{"compound": "GeSi₅C₅Sn", "space_group": "No. 6", "system": "Bi-on-Sn substitution, site fraction 1/4", "method": "r2SCAN+SOC", "remark": "doubtful: it includes the strain energy of another functional's geometry", "substitution energy [eV]": 2.86}
{"compound": "RbCdBiBrCl5", "space_group": "P1", "method": "PBEsol", "mean atomic volume [Å³ per atom]": 33.4}